Task: estimate the r2SCAN+rVV10 result for Li2MgCl4 in #74.
Answer: ρ 2.16 g/cc, energy relative to competing phases -1 meV per atom and cohesive energy Ec 3.64 eV per atom

Experimentally, ZrS2 (P-3m1) has a density of 3.87 g/cm³ (hexagonal) and a cohesive energy of 5.98 eV per atom (heats of formation).
Task: estimate the r2SCAN+rVV10 result for 1T-zirconium disulfide.
Answer: ρ 3.76 g/cc and cohesive energy Ec 5.84 eV per atom

Q: What does r²SCAN give for Ba3ZrO5 in #140?
A: The ρ is 5.75 g/cc and the cohesive energy Ec is 5.99 eV per atom.

Task: estimate the r2SCAN+rVV10 result for half-Heusler LiMgP in F-43m.
Answer: ρ 1.94 g/cc, energy relative to competing phases -91 meV per atom and cohesive energy Ec 3.22 eV per atom

Q: What does r²SCAN give for ScCu4Al6Si2H in #44?
A: The ρ is 4.52 g/cc, the cohesive energy Ec is 3.88 eV per atom and the density of states at the Fermi energy is 0.349 per eV per atom.

Task: estimate the r²SCAN result for BaSiAs2 in #15.
Answer: ρ 4.81 g/cc and cohesive energy Ec 3.87 eV per atom

Q: What does r²SCAN give for wolframite-type scandium tantalate?
A: The ρ is 6.89 g/cc, the energy relative to competing phases is -71 meV per atom and the cohesive energy Ec is 7.37 eV per atom.

Task: estimate the r²SCAN result for Cs4NaGdO4 in P21212.
Answer: ρ 5.11 g/cc, energy relative to competing phases 39 meV per atom and cohesive energy Ec 3.73 eV per atom

Task: estimate the r²SCAN result for BaAl3 in #2 (without spin polarization).
Answer: ρ 3.54 g/cc, cohesive energy Ec 3.46 eV per atom and density of states at the Fermi energy 0.175 per eV per atom

Q: What does r2SCAN+D4 give for BiZnO2Cl in Pmmn?
A: The ρ is 6.57 g/cc and the energy relative to competing phases is 270 meV per atom.

Task: estimate the r²SCAN result for ZrCuAs2 in #129.
Answer: ρ 7.46 g/cc, energy relative to competing phases 45 meV per atom, cohesive energy Ec 4.50 eV per atom and density of states at the Fermi energy 0.40 per eV per atom

Task: estimate the r2SCAN+D4 result for TiSiTe in P4/nmm.
Answer: ρ 5.55 g/cc, energy relative to competing phases 11 meV per atom and density of states at the Fermi energy 0.32 per eV per atom